First-principles data

27R-carborundum, +1.5% uniaxial strain along [1-100]
functional: HSE06
length of lattice vector a: 3.106 angstrom
unit-cell parameter c: 67.79 angstrom
calculated density: 3.204 g cm⁻³
mean distance to the closest neighbouring atom: 1.886 angstrom
shortest Si–neighbor distance in the first coordination shell: 1.885 angstrom
maximum first-shell bond length around silicon: 1.899 angstrom
experimental value: unstrained SiC (27R, R3m): a = 3.08, c = 68 Å, density = 3.21 g/cm³